Calculated properties

According to DFT-LDA, W2Re2Se7Te [Pm] (remark: doubtful: it includes the strain energy of another functional's geometry) has a ΔH<sub>f</sub> of -0.37 eV atom⁻¹.

According to PBE+SOC, alpha-WC has a ΔH<sub>f</sub> of -0.18 eV atom⁻¹. In experiments on it, the formation enthalpy is -41 kJ/mol (simple hexagonal metal sublattice, 298 K).

At the PBE+U level, SrY<sub>2</sub>FeO<sub>5</sub> [P4/mbm, no. 127] shows a ΔH<sub>f</sub> of -3.17 eV atom⁻¹.

At the LAK level, PtZr [Pm-3m, no. 221] shows a ΔH<sub>f</sub> of -0.99 eV atom⁻¹. In experiments on PtZr (Cmcm), the formation enthalpy is -190 kJ/mol.

According to r2SCAN meta-GGA, RuNiGe<sub>2</sub> [Pmc2<sub>1</sub>, no. 26] (remark: doubtful: it includes the strain energy of another functional's geometry) has a ΔH<sub>f</sub> of -0.26 eV atom⁻¹.

According to PBE+U, Rb<sub>2</sub>Fe<sub>3</sub>GeF<sub>12</sub> [C2/m, no. 12] has a ΔH<sub>f</sub> of -2.79 eV atom⁻¹.

According to PET-OMat-S (machine-learned potential), NiRh2Al5 [Pmm2] has a ΔH<sub>f</sub> of -0.59 eV atom⁻¹.

At the DFT (PBEsol) level, cubic GeTe [Fm-3m, no. 225] shows a ΔH<sub>f</sub> of -0.10 eV atom⁻¹. Experiment gives GeTe (R3m) a formation enthalpy of -33.5 kJ/mol.

According to DFT (PBE), HfRuC [P-62m, no. 189] has a ΔH<sub>f</sub> of -0.31 eV atom⁻¹.

According to DFT-LDA, CdI<sub>2</sub> [R-3m, no. 166] (remark: doubtful: it includes the strain energy of another functional's geometry) has a ΔH<sub>f</sub> of -0.87 eV atom⁻¹. In the lab, CdI2 (hexagonal) shows a formation enthalpy of -203.3 kJ/mol (298 K).

According to PET-OMat-S (machine-learned potential), Mn<sub>3</sub>Co<sub>3</sub>Ga<sub>2</sub>N<sub>2</sub> [Pmmm, no. 47] has a ΔH<sub>f</sub> of -0.27 eV atom⁻¹.

At the DFT (PBEsol) level, A-type Y<sub>2</sub>O<sub>3</sub> shows a ΔH<sub>f</sub> of -3.65 eV atom⁻¹. Experiment gives Y2O3 (Ia-3) a formation enthalpy of -1905.3 kJ/mol (298 K).

At the DFT-LDA level, Ge<sub>2</sub>SSe [Pmn2<sub>1</sub>, no. 31] (remark: doubtful: it includes the strain energy of another functional's geometry) shows a ΔH<sub>f</sub> of -0.27 eV atom⁻¹.

According to DFT (PBEsol), Cr<sub>2</sub>Tl [I4/mmm, no. 139] has a ΔH<sub>f</sub> of 0.56 eV atom⁻¹.

At the DFT (PBE) level, MnFe<sub>2</sub>Ni<sub>9</sub> [P4/mmm, no. 123] shows a ΔH<sub>f</sub> of -0.10 eV atom⁻¹.

According to DFT (PBE), Cs<sub>2</sub>PdAuF<sub>6</sub> [Fm-3m, no. 225] has a ΔH<sub>f</sub> of -1.76 eV atom⁻¹.